First-principles data

## InGaZnO₄ quenched into the amorphous state at 270 K ps⁻¹, O atom (bonded to 1 In, 1 Ga and 1 Zn; 3.19 Å from the defect) at interstitial H (charge +1; as a hydroxyl; nearest metals Ga at 2.5 Å, Zn at 2.5 Å, Ga at 2.7 Å, Ga at 3.4 Å and In at 3.4 Å)
HSE06 on r2SCAN geometries results
remark: such values missed their lab check; a learned potential made the glass
¹⁷O quadrupole coupling C_Q (eQV_zz/h): 5.50 MHz

## (101) surface of α-cristobalite SiO₂ with a single-silanol density of 4.9 nm⁻², C atom (in C2F4; bonded to 2 F and C, and to O of the surface) of reacted C2F4 (turned into C2HF4O (with OH from the slab, on Si)), surface coverage 0.61 nm⁻²
r2SCAN+rVV10 results
remark: other products may be lower
min. C-F bond distance: 1.35 Å
longest C-F bond distance: 1.37 Å
length of the C–C bond: 1.53 Å
C(adsorbate)-O(surface) bond distance: 1.36 Å
height relative to the topmost heavy atom of the surface before adsorption: 1.2 Å